Crystal	System	Theory	Remark	Minimum segregation energy over all sites, referenced to an interstitial site in bulk CuAl2 (negative = attractive) [eV]
interstitial C in the coincidence interface of θ-CuAl2(001), terminated by Al, with WC-type TaN(0001), terminated by N	area per solute 1.08 nm², supercell with 3:15 surface cells, rotation angle 15°, in-plane strains in TaN of 0.1% and -3.7%	r²SCAN	not checked against measurements; an idealized interface, with no sites tried inside the TaN	-0.53